Simulation summary

amorphous oxide with a metal composition of In:Ga:Zn = 5:1:3, H atom (of a hydroxyl; nearest O at 0.969 and 2.45 Å; its O has Zn at 2.25 Å (which has 5 O), In at 2.33 Å (6 O), In at 2.48 Å (5 O)) at interstitial H (charge +1; as a hydroxyl; nearest metals Zn at 2.6 Å, In at 2.8 Å, Zn at 2.8 Å, In at 2.9 Å and Ga at 3.0 Å)
functional: r2SCAN meta-GGA
remark: such values missed their lab check, which had only other elements; a learned potential made the glass; includes a lasting rearrangement of the glass
quadrupole coupling C_Q of ²H: 0.298 MHz
field-gradient asymmetry η: 0.02